Computed values

Crystal & Case & Functional & Bader effective charge of Cs, positive for electron loss [e] & Hirshfeld moment on Cs [Bohr magnetons] & Total spin moment of the cell [Bohr magnetons] & Minimum Cs–S distance [Å] & Minimum Cs–W distance [Å] \\
\hline
one Cs atom on free-standing monolayer 1H-WS2 with a vacancy of one W and all its six S neighbours & where it lands & r2SCAN+rVV10 & 0.85 & 0.01 & 1 & 3.52 & 4.30 \\